First-principles data

r2SCAN gives Fe5Co2Ni5 (C2/m) a total magnetic moment per atom of 1.79 μB/atom.
SevenNet-l3i5 (machine-learned potential) predicts that ordered InBr0.8I0.2 (C2/m, No. 12) has a volume of 39.8 Å3/atom.
r2SCAN gives HfZrTi2Ni4Si4 (Cm, No. 8) (+2.4% uniaxial strain along [100]) a volume of 14.5 Å3/atom.
PBEsol predicts that BaSrCaFeO6 (P42/mmc, No. 131) has a volume of 13.2 Å3/atom.
r2SCAN gives Cu2B2SSe3 (P1, No. 1) an E_f of -0.25 eV atom⁻¹.
HSE06 predicts that GeSi6C (Amm2) (-0.75% uniaxial strain along [001]) has an electronic DOS in a window of about ±0.2 eV centered on the Fermi energy of 0.030 states/eV per atom.
PBEsol gives Cu2AuSn (P4/mmm, No. 123) (remark: doubtful) an average Fermi velocity of 10.64 10⁵ m/s.
r2SCAN predicts that Be2Hg2ZnTe5 (I-4m2, No. 119) has a hole effective mass mh* harmonically averaged over directions of 0.210 m_e.